At the HSE06 level, tellurium at the antimony position in Al4Sb3As (#215) (ordered structure, atoms exchanged with the bulk elements) (remark: not checked against measurements) shows a defect formation energy at mid-gap of -0.25 eV, a most stable charge state with the Fermi level at midgap of 1 e and a defect formation energy of the +1 charge state for EF at the valence band edge of -0.96 eV.

At the HSE06 on r²SCAN geometries level, an In atom (with a share of the trapped electrons; neighbours O at 2.16, 2.25, 2.27 and 2.28 Å; nearest metal Zn at 2.72 Å; 1.8 Å from the defect) at an O vacancy (charge 0; the missing O was bonded to 2 In and 2 Zn; nearest metals Zn at 1.4 Å, In at 1.8 Å, Zn at 2.3 Å, In at 3.1 Å and Zn at 3.2 Å) in amorphous In-Ga-Zn oxide (In:Ga:Zn = 1:3:2) (remark: such values missed their lab check, which had only other elements; a learned potential made the glass) shows a ¹¹⁵In quadrupolar coupling constant C_Q of -340 MHz and a η (EFG) of 0.83.

According to PBEsol on HSE06 geometries, interstitial H (charge +1; 4.5 Å into the amorphous Al2O3 from the interface; nearest its centre are H at 0.0 Å, O at 1.0 Å and O at 1.8 Å) in a stack of amorphous Al2O3 on the (-201) surface of β-Ga2O3 (remark: atoms' shifts narrowly missed their lab check; one small model of the interface; the glass has partly ordered; includes a wider rearrangement of the stack) has an Al 2p ΔBE due to the defect (initial state, single atom, r = 3.3 Å from the defect centre) of 0.61 eV, a defect-induced O 1s BE shift without final-state effects (one atom 3.4 Å from the defect center, lower signed value of the 2 site types there) of 0.11 eV, an initial-state O 1s core-level shift (CLS) in binding energy due to the defect for a single atom at 3.4 Å from its centre (higher in value of 2 inequivalent sites there) of 0.53 eV and an Al 2p ΔBE due to the defect (initial state, single atom, r = 3.5 Å from the defect centre) of 0.65 eV.

At the HSE06 level, substitutional zirconium in C (#227) (total magnetization (μB): 0 for q = 0, 1 for q = -1) shows an E(0/−) - E_VBM of 4.86 eV and an E_CBM - E(0/−) of 0.44 eV.

According to r2SCAN, H interstitial in amorphous In-Ga-Sn-O (In:Ga:Sn = 4:1:1) (mean of O bonded to 1 In and 2 Ga) (remark: a learned potential made the glass; not checked against measurements) has an energy relative to the mean O site, charge state +1 of 0.07 eV.

According to PBEsol ΔSCF on r²SCAN+rVV10 geometries, a surface F atom (bonded to Hf; accepting an H bond from N; 1.7 Å below the adsorbate-free surface's top heavy atom) beside intact adsorbed HNMe2 on a-HfO2 (6.7 F/nm²) (surface concentration Γ = 0.84 nm⁻²) (remark: its lab check passed, but had no case like this; one small patch, and a learned potential made the glass; the surface is metastable, as it has a lower form; a bond of the surface opens) has an EB(F 1s) (adsorbate-free surface E_vac = 0, calibrated to one experimental line) of 690.43 eV.

At the r²SCAN+rVV10//rev-vdW-DF2 level, the cleavage of CH2NH* into CH2N* and H* on Al/Cu-terminated η2-CuAl(001) (setting with b shortest and a longest) (remark: the same calculation in rev-vdW-DF2 missed its lab check) shows a transition-state energy relative to the adsorbed reactant of 2.03 eV and a transition-state energy referenced to the vapor-phase reactant of -0.17 eV.

At the LC-ωPBE level, a Si dangling bond (backed by three Si) near the interface of Al2O3 on Si(001) (0.9 Å into the Si from interface 1, the upper (001) face of Si against Al2O3, total charge 0, reaction: Si• + HF → Si-F + H) (remark: one path at one site in one model; not checked against measurements) shows a ΔE(∞), reactants and products each at infinite separation of 0.48 eV.

At the r²SCAN on HSE06 geometries level, manganese at the aluminum position in AlN (charge -1, spin 5/2, about C3v symmetry, nucleus: N with 4 Al at 1.89 to 1.90 Å, 3.09 Å from the atom with the most spin) shows a ¹⁴N nuclear quadrupole coupling constant of -0.02 MHz and a spin-up minus spin-down electron count in the atom's Voronoi cell of 0.016 electrons.

According to HSE06-D3//r²SCAN+rVV10, Pt(MeCp)Me3 adsorbed on hydroxylated β-Ga2O3(010), with 5.8 terminal OH and 5.8 bridging OH per nm² (intact molecule, surface coverage 0.73 nm^-2) (remark: not checked against measurements) has an adsorption energy, negative when adsorption is favourable of -0.96 eV.

At the HSE06 level, C on Al's site next to Ca on Al's site in alpha-Al2O3 (R-3c) (in its lowest form at each charge) (remark: not checked against measurements) shows a relaxation volume ΔV_rel of the -1 charge state, Fermi energy at the valence band edge of 14.7 Å3 and an Ω_rel for q = -1 with EF at the conduction-band minimum of 6.5 Å3.

According to B2GP-PLYP-D3(BJ)//ωB97X-D3(BJ), gaseous Ta(O)Me (name: methyloxotantalum) (remark: not checked against measurements; lacks much of the ion's spin-orbit lowering) has an adiabatic electron affinity (AEA) of 1.22 eV.

According to transition-state theory on r²SCAN+rVV10, the reaction Si-O + HCl → Si-Cl + H-O of one molecule with one Si-O bond in borophosphosilicate glass (BPSG) with 3 B and 2 P atoms per 14 Si atoms (Si28B6P4O75 cell) (attack on Si bonded to 4 O, cleaving one typical 1.61 Å bond to O that bridges 2 Si at 147°) (remark: not checked against measurements; the glass is a bond-switching model; the highest of 2 saddles; rough, as the saddle's unstable mode wasn't resolved; no tunnelling or back reaction) has a log10 of the attempt frequency in s⁻¹ at 900 °C, including the zero-point energy factor of 11.5.

At the rev-vdW-DF2 level, the band of the antisymmetric deformation of CH3 bonded to Si (6 modes per cell) at the reacting site before the step O-SiMe3* + SiCl4 → O-SiCl3* + SiMe3Cl (earlier: SiMe3(NMe2) binds at O-H and loses NMe2 as HNMe2) on α-cristobalite SiO2(101) surface with 4.9 single silanol groups per nm² (A_cell = 1.6 nm²) (remark: not checked against measurements) shows an IR intensity per cell from the dynamic dipole normal to the surface of 9.1 km/mol.

At the r2SCAN level, Hf on Ge's site next to a vacancy of Ge in alpha-quartz GeO2 (P3121) (in its lowest form at each charge) (remark: depends on the cell's size; not checked against measurements) shows a pressure coefficient of the energy separation from the VBM up to the (0/-1) level of 115 meV/GPa and a shift per unit pressure of the (0/-1) trap depth measured from the conduction band edge, EC − ET of -74 meV/GPa.

At the PBEsol ΔSCF on HSE06 geometries level, an O atom (bonded to 2 Si at 1.62 to 1.63 Å with an angle of 129°; 4.1 Å from the defect's centre; 2.1 Å into the amorphous SiO2 from the interface) at an O dangling bond (backed by one Si) with added CH3 (charge 0; 4.8 Å into the amorphous SiO2 from the interface) in a stack of SiO2/Si(001) (remark: atoms' shifts narrowly missed their lab check; one small model of the interface) shows an O 1s binding energy shift relative to the average inside the defect-free amorphous SiO2 of -0.59 eV, a ΔE_init(O 1s) relative to the mean binding energy inside defect-free a-SiO2 of -0.03 eV and an O 1s CLS, screening part (ref. mean line inside defect-free a-SiO2) of -0.56 eV.